Calculated properties

amorphous InZnO_x (In/Zn = 2/1), O atom (of those within 4 Å) whose 1s level changes most at an O vacancy (charge 0); r2SCAN with a full core hole (remark: such values missed their lab check; a learned potential made the glass; some sites may ionize in a larger cell; some sites aren't minima in HSE06; some sites include a lasting rearrangement of the glass); mean O K-edge NEXAFS onset of the 5 sites having 4 In as bonded neighbours (threshold of 0.25 Mb, spectra broadened by 1 eV and calibrated to the experimental peak of ZnO) 531.07 eV; normalized first moment of the O K-edge absorption spectrum over 528–548 eV (1 eV broadening, calibrated to the measured ZnO peak, 23-site average) 538.12 eV; normalized first moment of the O K-edge XAS over 528–548 eV (1 eV broadening, energy axis aligned to the experimental ZnO peak, lowest of 23 sites) 537.86 eV; centre of gravity of the oxygen K-edge X-ray absorption from 528 to 548 eV, with 1 eV broadening and the energy scale set by the measured ZnO peak, largest of 23 site values 538.63 eV; 1-standard-deviation spread in the center of gravity of the O K-edge absorption spectrum over 23 sites 0.19 eV; normalized first moment of the O K-edge absorption spectrum over 528–548 eV (1 eV broadening, calibrated to the measured ZnO peak, 7-site average for O bound to 3 In) 538.12 eV
m-hafnium oxide, Ag-on-Hf substitution, charge -2, spin 1/2, about C1 symmetry, nucleus: O with 3 Hf at 2.13 to 2.19 Å and 1 Ag at 2.23 Å, 2.23 Å from the atom with the most spin; DD-PBE0 on HSE06 geometries; ¹⁷O Fermi contact term -47.9 MHz; A$_{dip}$(¹⁷O) (A∥ = A$_{iso}$ + 2A_dip) -19.3 MHz; ¹⁷O NQCC -1.52 MHz; Voronoi spin population of the atom 0.112 electrons
amorphous oxide with a metal composition of In:Ga:Zn = 1:1:2, O atom (neighbours Ga at 1.82 Å (which has 3 O), Zn at 1.96 Å (4 O), In at 2.02 Å (4 O); 2.8 Å from the defect) at an O vacancy with one H 2.2 Å away (charge 0; as H on metal; the missing O was bonded to 2 Ga and 1 Zn; the metals nearest to the vacant site are Ga at 1.9 Å, Zn at 2.5 Å, Ga at 2.7 Å, Zn at 3.1 Å and Zn at 3.2 Å); r²SCAN (remark: a learned potential made the glass; this form is never the stable one in HSE06); local s spin magnetization inside the PAW sphere 0.005 electrons; p spin population ρ$_p$ inside the atom's PAW sphere 0.049 electrons
cubic cadmium telluride, interstitial Cu atom; r2SCAN+rVV10; Bader charge of the Cu atom in charge state +1 0.23 e
monoclinic zirconia, pair made of a Sc-on-Zr substitution and a Ti-on-Zr substitution, charge -1, atom: O with 1 Ti at 1.83 Å, 1 Sc at 2.16 Å and 1 Zr at 2.19 Å, 1.8 Å from the defect; HSE06 ΔSCF on r2SCAN geometries (remark: such values missed their lab check); O 1s core-level shift relative to the same site in the perfect crystal -0.14 eV; O 1s BE shift referenced to the mean over O sites in the pristine host -0.39 eV
La-doped orthorhombic Pbcn HfO$_2$ with 6.25% of cation sites doped and charge-compensating O vacancies on 1.56% of O sites, ε$_{xx}$ = ε$_{yy}$ = -3% referred to the polar phase's (001) plane, this phase's own lowest-energy orientation, one SQS realization, Hf$_{30}$La$_2$O$_{63}$; r2SCAN+rVV10; mean net Bader charge of La 2.15 e; mean net Bader charge of Hf 2.72 e; mean net Bader charge of O -1.36 e
Cu(P(CH3)3)(acac) adsorbed on Al/Cu-terminated η2-CuAl(001) (axes b < c < a), acac: acetylacetonate; r2SCAN+rVV10//rev-vdW-DF2 (remark: the same calculation in rev-vdW-DF2 missed its lab check on binding energies); Gibbs free energy change on adsorption (harmonic) at 200 °C and 10 Pa -2.15 eV; Gibbs free energy change on adsorption (harmonic) at 300 °C and 10 Pa -1.85 eV; Gibbs free energy change on adsorption (harmonic) at 400 °C and 10 Pa -1.55 eV
gas-phase protolysis SiH(N(CH3)2)3 + CH3SH → SiH(N(CH3)2)2(SCH3) + HN(CH3)2; r2SCAN-D4//ωB97X-D3(BJ); reaction enthalpy ΔH$_r$ (298 K) 1.3 kJ/mol
gaseous MnOCl2, name: dichlorooxomanganese; binary-encounter-Bethe (BEB) theory on G0W0 levels//ωB97X-D3(BJ) (remark: not checked against measurements); total ionisation cross section σ$_{ion}$ for 100 eV electrons 10.9 Å²; total ionisation cross section σ$_{ion}$ for 200 eV electrons 9.08 Å²; total ionisation cross section σ$_{ion}$ for 500 eV electrons 5.57 Å²; total ionisation cross section σ$_{ion}$ for 1000 eV electrons 3.45 Å²
vitreous In$_2$O$_3$, reaction In-O + CH3OH → In-OCH3 + H-O of one molecule with one In-O bond, one scissile bond of 2.24 Å picked for a low-energy TS, attacked In centre bearing 5 O, departing O bearing 4 In at 97°, 101° and 135° to the scissile bond; rev-vdW-DF2 on r2SCAN+rVV10 geometries (remark: the same calculation in r2SCAN+rVV10 missed its lab check on reaction energies; a learned potential made the glass; other bonds change too; the search is unsure in glasses with a metal; the molecule falls apart with no barrier); ΔE$_r$ with respect to the isolated gas molecule and the empty glass host (exothermic if < 0) 2.22 eV
lanthanum-doped ZrO$_2$ in the polar Pca2_1 phase, La on 6.25% of cation sites with compensating V_O on 1.56% of O sites, uniform cation-plane-crossing switching path through Pbcm (oxygen crosses), (001) film, ε$_{biax}$ = 0%, one quasirandom Zr$_{30}$La$_2$O$_{63}$ cell; HSE06 on r2SCAN+rVV10 geometries; calculated band gap (at the transition state) 4.83 eV
monoclinic (P21/c) Hf0.5Zr0.5O2 with Se on 6.25% of the anion sites, stress-free, one quasi-random Hf16Zr16O60Se4 cell; r2SCAN+rVV10 (remark: not checked against measurements); arithmetic mean of the Voigt and Reuss bulk moduli 181 GPa; G$_{VRH}$ 83 GPa
α-cristobalite SiO$_2$(101) with a single-silanol surface concentration of 4.9 × 10¹⁴ cm⁻², reaction O-GaEt2* + H2 → O-GaHEt* + C2H6 (co-reactant's ligand exchange; following O-H* + GaEt3 → O-GaEt2* + C2H6; the grafted Ga is bonded to one O and one OH of the surface), in-plane supercell area of 1.63 nm²; transition-state theory on HSE06-D3(BJ)//r2SCAN+rVV10 (remark: r2SCAN+rVV10 missed its lab check on barriers); log10 of the reaction rate per free site (s⁻¹) from the gas phase at 1 Torr and 100 °C -19.0; log10 of the reaction rate per free site (s⁻¹) from the gas phase at 1 Torr and 200 °C -14.0; log10 of the reaction rate per free site (s⁻¹) from the gas phase at 1 Torr and 300 °C -10.8; log10 of the reaction rate per free site (s⁻¹) from the gas phase at 1 Torr and 400 °C -8.5
reaction AlH3(N(CH3)3)* → AlH2(N(CH3)3)* + H* on Al-terminated Al3Ta(110) precovered with 3.6 N(CH3)2 per nm², in-plane cell area 1.4 nm²; harmonic transition-state theory on r2SCAN+rVV10//rev-vdW-DF2 (remark: the same calculation in rev-vdW-DF2 missed its lab check on clean surfaces' barriers; the layer rearranges into a higher form than its reference, and a lower one may exist; any barrier to entering the layer is left out; only an estimate, as no saddle converged; may be too fast, as any rise to the separated fragments isn't counted); log10 of the unblocked reaction probability per gas-surface encounter at 300 °C (no blocking by the layer) -0.1
diamond(111) with one C–H bond at each surface C atom, gain peak (mostly the rock of CH3 bonded to N; the 2nd highest in wavenumber of 3 such) in the infrared difference spectrum (after less before, reacting groups only, field normal to the surface, 20 cm-1 line width) of the step C-H* + Hf(NMe2)4 → C-Hf(NMe2)3* + HNMe2, in-plane cell area of 0.9 nm²; r2SCAN+rVV10 (remark: the product may have lower forms); ν̃_harm 1143 cm^-1
α-Ga$_2$O$_3$ (R-3c) doped with Ge on 1.56% of the Ga sites (6.5×10²⁰ cm⁻³), periodic charge-neutral doping, pristine r2SCAN lattice constants, SOC not included; TASK on r2SCAN geometries (remark: not checked against measurements); ε$_F$ − ε$_c$ for the undoped host with a jellium background at matched electron concentration 0.825 eV
α-alumina [R$\bar{3}$c], pair made of a C-on-O substitution and a Zn-on-Al substitution, charge +1, C1 symmetry, local vibrational mode: the only one; RPBE at r2SCAN's lattice (remark: its lab check passed, but had no case like this; may lie within the host's longitudinal optical band); ν$_{harm}$ 903 cm^-1
clean rutile SnO$_2$(110) surface with 14.0 H nm⁻² adsorbed, surface area of 1.29 nm² per cell; r2SCAN+rVV10 (remark: a rebuilt layer, which a real surface needn't reach; electrons probably enter the slab's conduction band, so it's sensitive to the cell and method; sensitive to the slab's thickness); ΔV$_{vac}$ relative to the unmodified surface, referenced to the bulk-like potential in the slab interior -2.02 eV
excess Zr atom in non-crystalline Si$_3$N$_4$, charge state q = +1, electron chemical potential at midgap, average over the cells' most stable sites; r²SCAN (remark: not checked against measurements; a learned potential made the glass; the guest binds to a flaw of the glass in some cells; an electronic state is unsure); solution energy with respect to elemental bulk Zr 0.11 eV; solution energy referenced to the isolated Zr atom -5.56 eV
gas-phase reaction between CoCl$_2$ and SiCl$_2$ yielding the insertion product Co(SiCl$_3$)Cl; PW6B95-D3(BJ) on a saddle from the learned potential OrbMol-v2 (remark: not checked against measurements; DFT didn't confirm this saddle); transition-state electronic energy relative to the separated reactants (quartet path) -92.0 kJ/mol
Ga dangling bond with three N back-bonds plus an added Cl atom near the interface between SiO$_2$ and the polar faces of Al$_{0.25}$Ga$_{0.75}$N, 0.6 Å from interface 1 on the Al$_{0.25}$Ga$_{0.75}$N side, metal-face Al$_{0.25}$Ga$_{0.75}$N(0001) in contact with SiO$_2$; TASK (remark: one site in one model; a metastable level in HSE06; a lower structure may be missing; the passivant also bonds to other atoms; a nearby site is lower; a lower state of another sort isn't counted; the same calculation in HSE06 missed its lab check); ε(-1/-2) − E$_{VBM}$, Al$_{0.25}$Ga$_{0.75}$N 3.67 eV
GaN (P63mc) with Zr on 2.78% of the Ga sites (1.2×10²¹ cm⁻³), periodic array of neutral dopants, at the undoped r2SCAN lattice, no spin-orbit coupling; LAK on r2SCAN geometries (remark: not checked against measurements); E$_F$ − E$_C$ (rigid-band approximation, undoped host at the same electron concentration) 1.299 eV; Fermi-level DOS of the undoped crystal in the rigid-band approximation (RBA) at the same electron density n 2e+21 per eV per cm³
fluorine interstitial defect in amorphous In-Ga-Zn oxide of metal composition In:Ga:Zn = 3:1:1, site where it relaxes to a fluoride ion in the -1 charge state, d(F–In) = 2.24, 2.34, 2.47 Å, E$_F$ = E$_C$, μ_F = ½E(F$_2$); DD-PBE0 (remark: a learned potential made the glass; not checked against measurements; one site in one model); formation energy in charge state -1 -3.39 eV
reaction 2.362 W(s) + CH3CH2OH(g) → 0.02128 W17O47(s) + 2 WC(s) + 3 H2(g); r2SCAN+rVV10//rev-vdW-DF2 (remark: not checked against measurements); reaction energy (electronic) -1.01 eV; reaction Gibbs energy at 200 °C with all gaseous species at partial pressures of 1 bar -2.49 eV; reaction Gibbs energy at 300 °C with all gaseous species at partial pressures of 1 bar -2.66 eV; reaction Gibbs energy at 400 °C with all gaseous species at partial pressures of 1 bar -2.83 eV